DFT results

Task: estimate the hybrid DFT (HSE06) result for La_Hf in the TiN(001)/m-HfO$_2$(010)/TiN(001) stack with 7.5 excess O per nm² (3.0 Å from the electrode's outer plane at interface 1, in the monoclinic HfO2, at a site bonded to 7 O, 9.4×10¹³ per cm²) (remark: one site in one model; includes another atom's leaving its site; includes a wider rearrangement of the stack; only its sign was checked against measurements).
Answer: shift in electron barrier height (positive if the EWF increases) 0.26 eV

Task: estimate the DFT (PBEsol) result for a Ru vacancy in a stack of amorphous SiO2 between Ru(0001) electrodes with 1.1 more O per nm² (in the electrode's outer plane at interface 1, at a site bonded to 1 O + 9 Ru, 10.5×10¹³ per cm²) (remark: one site in one model; only its sign was checked against measurements).
Answer: shift in electron barrier height (positive if the EWF increases) -0.03 eV